DFT-PBEsol predicts that chlorine atoms randomly occupying tungsten lattice sites in wolfram in #229 (12.0 per 100 lattice sites) (remark: the lattice partly rebuilt itself on relaxing) has a r.m.s. atomic displacement √⟨u²⟩ relative to the lattice sites of 0.28 Å and a largest principal lattice strain in any cell vs. the perfect crystal at the same volume (±2 points) of 0.4 %.

DFT-PBEsol predicts that randomly placed Ta atoms on Al sites in RuAl in Pm-3m (2.8 per 100 lattice sites, or 6% of the Al sites) has a r.m.s. atomic displacement √⟨u²⟩ relative to the lattice sites of 0.02 Å and a largest principal lattice strain in any cell vs. the perfect crystal at the same volume (±2 points) of 0.2 %.